Calculated properties

r2SCAN run on SrScHO2 in P4/mmm finished: net moment = 0.00 μB/atom